DFT results

Task: estimate the DFT-LDA result for Rh5Pd in P4/mmm.
Answer: electronic density of states near the Fermi level (within about 0.2 eV) 1.477 states/eV per atom

Q: What does rSCAN give for W3N2 in R-3c?
A: The electronic density of states near the Fermi level (within about 0.2 eV) is 0.458 states/eV per atom.

Q: What does DFT (PBEsol) give for YCd2 in P6/mmm?
A: The electronic density of states near the Fermi level (within about 0.2 eV) is 0.695 states/eV per atom and the average electron speed at the Fermi level is 5.363 10⁵ m/s.

Q: What does HSE06 hybrid DFT give for Ni3Sn in I4/mmm?
A: The electronic density of states near the Fermi level (within about 0.2 eV) is 0.359 states/eV per atom and the average electron speed at the Fermi level is 6.972 10⁵ m/s.

Task: estimate the r²SCAN+SOC result for SrMn2C2 in I4/mmm.
Answer: electronic density of states near the Fermi level (within about 0.2 eV) 0.351 states/eV per atom, largest single-site spin moment (m_max) 2.149 μB and largest magnitude of the atomic orbital moment μL 0.018 μB

Task: estimate the SG4 result for ScAlSi in I4/mmm.
Answer: electronic density of states near the Fermi level (within about 0.2 eV) 0.426 states/eV per atom

Task: estimate the DFT (PBEsol) result for MgSn4Se5 in R-3m (biaxial ε∥ = +0.5%, (0001) plane).
Answer: electronic density of states near the Fermi level (within about 0.2 eV) 0.030 states/eV per atom, strain energy 0.268 meV per atom and average in-plane stress (tensile positive) 0.381 GPa

Task: estimate the TASK result for ScCu4Au in F-43m.
Answer: electronic density of states near the Fermi level (within about 0.2 eV) 0.535 states/eV per atom

Task: estimate the HSE06 hybrid DFT result for V6WSi in Pm-3.
Answer: electronic density of states near the Fermi level (within about 0.2 eV) 0.478 states/eV per atom, Voigt–Reuss–Hill shear modulus 87.38 GPa, VRH-averaged elastic modulus E 231.5 GPa, elastic modulus C11 333.0 GPa, elastic modulus C12 163.9 GPa and elastic modulus C44 89.32 GPa

Task: estimate the AM05 result for SnNbGe2 in Pmc21.
Answer: electronic density of states near the Fermi level (within about 0.2 eV) 0.272 states/eV per atom

Q: What does HSE03 give for ScPdGe in P-62m?
A: The electronic density of states near the Fermi level (within about 0.2 eV) is 0.465 states/eV per atom.

Q: What does HSE06+D3(BJ) give for VSn2Se6 in R-3 (remark: not the ground state; doubtful)?
A: The electronic density of states near the Fermi level (within about 0.2 eV) is 0.308 states/eV per atom.

Q: What does DFT (PBEsol) give for FeMn4Ge3 in P4/mmm?
A: The electronic density of states near the Fermi level (within about 0.2 eV) is 0.918 states/eV per atom, the spin polarisation in the vicinity of the Fermi level is -22.17 % and the largest single-site spin moment (m_max) is 1.877 μB.

Q: What does HSE06 hybrid DFT give for Zn2InN in R-3m?
A: The electronic density of states near the Fermi level (within about 0.2 eV) is 0.215 states/eV per atom and the average electron speed at the Fermi level is 6.053 10⁵ m/s.

Q: What does AM05 give for WMo2Mn in F-43m?
A: The electronic density of states near the Fermi level (within about 0.2 eV) is 0.962 states/eV per atom and the average electron speed at the Fermi level is 3.209 10⁵ m/s.

Task: estimate the OFR2 result for Hf4Cr in I4/m.
Answer: electronic density of states near the Fermi level (within about 0.2 eV) 1.239 states/eV per atom

Q: What does DFT (PBEsol) give for ZrRh2 in Fd-3m (in the unit cell of ZrCo2)?
A: The electronic density of states near the Fermi level (within about 0.2 eV) is 0.845 states/eV per atom.

Task: estimate the DFT (PBEsol) result for ordered Ti0.5Zr0.5GeSi in F222.
Answer: electronic density of states near the Fermi level (within about 0.2 eV) 0.358 states/eV per atom, Voigt–Reuss–Hill shear modulus 100.4 GPa, VRH-averaged elastic modulus E 241.1 GPa, Drude ħω_p (rms average over x, y and z) 5.120 eV, bulk resistivity × MFP, directional mean 13.15 10⁻¹⁶ Ω m² and Voigt-Reuss-Hill Poisson ratio ν_VRH 0.201

Q: What does OFR2 give for PtNiTe4 in P2/m?
A: The electronic density of states near the Fermi level (within about 0.2 eV) is 0.497 states/eV per atom.

Q: What does DFT-LDA give for AuGa in P-6m2?
A: The electronic density of states near the Fermi level (within about 0.2 eV) is 0.278 states/eV per atom and the average electron speed at the Fermi level is 11.64 10⁵ m/s.

Task: estimate the HSE06+D3(BJ) result for ordered Hf0.5Ti0.5SeTe in P-3m1.
Answer: electronic density of states near the Fermi level (within about 0.2 eV) 0.288 states/eV per atom

Q: What does mBEEF give for LaFeSb2 in P4/nmm (remark: not the ground state; doubtful)?
A: The electronic density of states near the Fermi level (within about 0.2 eV) is 0.673 states/eV per atom.

Task: estimate the DFT (PBEsol) result for CaAgZnSi2 in I-4m2.
Answer: electronic density of states near the Fermi level (within about 0.2 eV) 0.203 states/eV per atom

Q: What does DFT (PBEsol) give for Ti3Mo in Cmmm?
A: The electronic density of states near the Fermi level (within about 0.2 eV) is 1.446 states/eV per atom.

Task: estimate the AM05 result for CMo2 in P-3m1.
Answer: electronic density of states near the Fermi level (within about 0.2 eV) 0.467 states/eV per atom and average electron speed at the Fermi level 6.439 10⁵ m/s

Q: What does HISS give for TaV2SiC4 in P3m1 (biaxial ε∥ = -2%, (10-10) plane)?
A: The electronic density of states near the Fermi level (within about 0.2 eV) is 0.370 states/eV per atom, the strain energy is 12.27 meV per atom and the average in-plane stress (tensile positive) is -8.546 GPa.

Q: What does DFT (PBEsol) give for ordered Ba0.5Sr0.5PtGe3 in Amm2 (-0.5% [001] uniaxial strain)?
A: The electronic density of states near the Fermi level (within about 0.2 eV) is 0.321 states/eV per atom, the strain energy is 0.157 meV per atom and the longitudinal stress in uniaxial tension (+) or compression (−) is -0.529 GPa.

Q: What does DFT (PBEsol) give for MgCu2Ga in P4/mmm ([100], [001] shear strain component = +2.4%)?
A: The electronic density of states near the Fermi level (within about 0.2 eV) is 0.272 states/eV per atom, the average electron speed at the Fermi level is 10.65 10⁵ m/s, the strain energy is 1.594 meV per atom and the shearing stress (τ) is 1.545 GPa.

Q: What does r²SCAN+rVV10 give for ZrMoSe3Te in P3m1 (P = 2 GPa)?
A: The electronic density of states near the Fermi level (within about 0.2 eV) is 0.372 states/eV per atom.

Task: estimate the HSE06 hybrid DFT result for BaGa2Sb in P4mm.
Answer: electronic density of states near the Fermi level (within about 0.2 eV) 0.304 states/eV per atom and average electron speed at the Fermi level 5.123 10⁵ m/s

Task: estimate the r2SCAN meta-GGA result for Hf2MoPt in Fm-3m.
Answer: electronic density of states near the Fermi level (within about 0.2 eV) 0.317 states/eV per atom, average electron speed at the Fermi level 4.259 10⁵ m/s, Drude ħω_p (rms average over x, y and z) 3.320 eV and bulk resistivity × MFP, directional mean 22.17 10⁻¹⁶ Ω m²

Q: What does OFR2 give for ScSi2 in Cmcm?
A: The electronic density of states near the Fermi level (within about 0.2 eV) is 0.381 states/eV per atom.